Simulation summary

formula, space group, case, functional, remark, surface energy γ [J m⁻²]
orthorhombic Sr-Ni compound Sr2Ni3, #71, "(100) slab, 8.4 Å thick", PET-OMat-S (machine-learned potential), -, 0.78
triclinic V-Ga-Al compound VGa2Al8, #2, "(001) slab, 6.9 Å thick", HSE06 hybrid DFT, doubtful: it includes the strain energy of another functional's geometry, 0.97
tetragonal Ta-Sn compound TaSn2, #140, "(101) slab, 8.6 Å thick", optB88-vdW, doubtful: it includes the strain energy of another functional's geometry, 1.03
Zr2Ta3Ir, P63/mmc, "(10-10) surface, 9.5 Å film", r2SCAN+SOC, -, 2.52
Zn3Se2Te, Cc, "(010) surface, 12.3 Å film", DFT-LDA, doubtful: it includes the strain energy of another functional's geometry, 0.45
Y8Al, I4/mmm, "(110) surface, 14.8 Å film", DFT (PBEsol), -, 1.07
tetragonal Mo-Pt compound MoPt4, #139, "(110) slab, 7.7 Å thick", LDA (VWN), doubtful: it includes the strain energy of another functional's geometry, 2.71
rhombohedral In5N3P2, #160, "(11-20) slab, 5.6 Å thick", HSE06 hybrid DFT, doubtful: it includes the strain energy of another functional's geometry, 0.76
orthorhombic IrGeP, #31, "(110) slab, 10.1 Å thick", HSE06 hybrid DFT, -, 1.52
monoclinic Cs2Po5, #12, "(001) slab, 10.6 Å thick", PET-MAD-S 1.6 (machine-learned potential), -, 0.19
Cd2Hg2SSe3, P3m1, "(11-20) surface, 10.7 Å film", DFT (PBEsol), -, 0.24
Pd2AuSn4, R-3m, "(0001) surface, 9.2 Å film", HSE06 hybrid DFT, doubtful: it includes the strain energy of another functional's geometry, 0.90
MgV2O6, C2/c, "(001) surface, 10.8 Å film", PBEsol+U, doubtful: it includes the strain energy of another functional's geometry, 0.93
orthorhombic Mo-Pt-Ni compound MoPt6Ni5, #71, "(001) slab, 5.7 Å thick", EAM (force field), -, 2.35
trigonal MoTaSi2C4, #156, "(11-20) slab, 4.7 Å thick", r2SCAN meta-GGA, -, 2.14
tetragonal La-Ga-Al compound LaGa3Al, #107, "(100) slab, 11.2 Å thick", HSE06 hybrid DFT, doubtful: it includes the strain energy of another functional's geometry, 0.64
orthorhombic SnIn2TeO8, #65, "(010) slab, 7.0 Å thick", DFT-LDA, doubtful: it includes the strain energy of another functional's geometry, 0.63
monoclinic Al2Ga3N2P3, #8, "(010) slab, 5.3 Å thick", r2SCAN meta-GGA, -, 1.06
orthorhombic Y3GeTe2, #71, "(100) slab, 8.4 Å thick", r2SCAN+SOC, doubtful: it includes the strain energy of another functional's geometry, 1.08
trigonal Ir-Co-Pt compound IrCo4Pt, #164, "(10-10) slab, 6.8 Å thick", PET-OMat-S (machine-learned potential), -, 2.27
orthorhombic CdRb2FCl3, #71, "(100) slab, 11.1 Å thick", r2SCAN meta-GGA, -, 0.29
tetragonal Sc-Zr-In compound ScZr4In5, #123, "(101) slab, 9.3 Å thick", vdW-DF3-opt2, doubtful: it includes the strain energy of another functional's geometry, 1.60
monoclinic Ta-Pt compound Ta5Pt, #12, "(110) slab, 6.3 Å thick", r2SCAN meta-GGA, -, 2.92
LiCl, P63/mmc, "(11-20) surface, 10.6 Å film", r2SCAN meta-GGA, -, 0.31
tetragonal La-Y-Ga compound La4YGa5, #123, "(101) slab, 14.4 Å thick", SOGGA, doubtful: it includes the strain energy of another functional's geometry, 1.30
tetragonal Eu-Ga-Al compound EuGa2Al2, #139, "(100) slab, 6.3 Å thick", PET-OMat-S (machine-learned potential), -, 0.83
monoclinic titanium selenide (Ti3Se4), #12, "(010) slab, 6.9 Å thick", PET-MAD-S 1.6 (machine-learned potential), -, 0.80
tetragonal strontium nickel germanide (SrNi2Ge2), #139, "(101) slab, 7.6 Å thick", HSE06 hybrid DFT, doubtful: it includes the strain energy of another functional's geometry, 0.96
monoclinic Rb5H3Cl2, #12, "(100) slab, 18.7 Å thick", GAM, doubtful: it includes the strain energy of another functional's geometry, 0.25
cubic Ir-Ni-Cu-Al compound IrNiCuAl, #216, "(110) slab, 4.1 Å thick", HISS, doubtful: it includes the strain energy of another functional's geometry, 2.18
tetragonal Rh-Co-Ni-Al compound RhCoNiAl3, #99, "(110) slab, 6.2 Å thick", MACE-MPA-0 (machine-learned potential), -, 1.77
rhombohedral Co-Pt-Ni compound CoPt3Ni3, #160, "(11-20) slab, 6.6 Å thick", EAM (force field), -, 2.38